When TiNb2O3 [P4/mmm] is calculated with a learned potential, the energy difference E(lowest other structure found) − E(crystal) with both relaxed by an ML potential instead of DFT is 114 meV atom⁻¹.

We ran a learned potential on Mn2V5O8 [C2/m] and found that its energy difference E(lowest other structure found) − E(crystal) with both relaxed by an ML potential instead of DFT is -6 meV atom⁻¹.

We ran a learned potential on CuCs₂Sb [Cmcm] and found that its energy difference E(lowest other structure found) − E(crystal) with both relaxed by an ML potential instead of DFT is 14 meV atom⁻¹.

We ran a learned potential on V₂O₃F₄ [P1̄] and found that its energy difference E(lowest other structure found) − E(crystal) with both relaxed by an ML potential instead of DFT is 6 meV atom⁻¹.

When YLaO₃ [Cm] is calculated with a learned potential, the energy difference E(lowest other structure found) − E(crystal) with both relaxed by an ML potential instead of DFT is -17 meV atom⁻¹.

When Os₂KO₆ [Fd3̄m] is calculated with a learned potential, the energy difference E(lowest other structure found) − E(crystal) with both relaxed by an ML potential instead of DFT is -40 meV atom⁻¹.